DFT results

trigonal AcPdIrO6 in P-31c, no. 163 / r2SCAN meta-GGA / basal-plane hole effective mass: 10 mₑ
orthorhombic CsSm2CuS4 in Cmcm, no. 63 / r²SCAN+rVV10 / hole effective mass along [100]: 1.1 mₑ / m_h* (∥ c): 3.6 mₑ / hole mass along the b-axis: 8.3 mₑ
CuC3N2H4Cl3 in P-1 / r²SCAN+rVV10 / hole effective mass m_h* at 14° from [100]: 5.9 mₑ / hole effective mass at 16° from the c* axis: 11 mₑ / hole effective mass at 16° from [110]: 23 mₑ
rhombohedral Ba2PtSe in R-3m, no. 166 / r²SCAN+rVV10 / basal-plane hole effective mass: 0.87 mₑ / m_h* (∥ c): 0.42 mₑ